DFT results

* NbMnPd$_{6}$ (P4/mmm), at 10 GPa: SevenNet-l3i5 (machine-learned potential) mean atomic volume 14.7 Å^3/atom
* SrNiSe3 (P63mc): r2SCAN mean atomic volume 23.2 Å^3/atom